First-principles data

LaFeSn₃(100) surface [I4mm], thickness t = 7.0 Å / HSE06 (remark: doubtful) / work function 3.75 eV
Ta₅W₄Zn [P4/mmm] / SevenNet-l3i5 (machine-learned potential) (remark: without LO-TO splitting) / highest zone-center phonon 190 cm⁻¹
P [P3̄m1], two-dimensional crystal, 3L / TASK / ionization energy 5.35 eV
AuCu₃Al₂(001) surface [I4₁/amd], thickness t = 11.5 Å / BEEF-vdW / work function 4.70 eV
InAu2SnBi [C2/m] / HSE06 (remark: doubtful: it includes the strain energy of another functional's geometry) / formation energy -0.09 eV per atom
PbSnSTe(010) surface [P2₁/m], thickness t = 6.5 Å / PBEsol / ionization energy 4.39 eV
SmVO3 [Pnma] / r²SCAN / magnetic moment 1.40 μB per atom
K2SrZn2S4 [C2/m] / HSE06 / lattice constant a 15.83 Å / lattice constant b 4.043 Å / lattice constant c 8.021 Å
NbCoB2 [Pnma], (010) surface, 7.9 Å film / r2SCAN+rVV10 / surface energy 3.68 J/m²
Co₂Pd₃Ni₃ [Cm], platinum on the palladium site (next to 2 Co, 5 Ni and 5 Pd), on 1 of 9 sublattice sites / PET-OMat-S (machine-learned potential) / substitution energy -0.20 eV
Mg₂NiO₄ [Imma], copper on the nickel site, on 1 of 4 sublattice sites / r2SCAN-L / net spin moment of the cell 1.038 μB / largest spin moment on one atom 0.403 μB
Mg₆TeSe₅ [C2/m] / vdW-DF-cx (remark: doubtful: it includes the strain energy of another functional's geometry) / formation energy -1.22 eV per atom
InGaNAs [Pmc2₁] / PET-OMAD-S (machine-learned potential) / formation energy -0.17 eV per atom
Cu₂SnBr₆ [R3̄] / PET-OMAD-S+D3(BJ) (machine-learned potential) / formation energy -0.67 eV per atom
Nb₂Rh(101) surface [I4/mcm], thickness t = 8.0 Å / HSE06 / density of states within about 0.2 eV of the Fermi level 0.850 states/eV per atom
Ag4Hg2Ge2TeS3Se4 [P1] / r²SCAN / calculated band gap 0.15 eV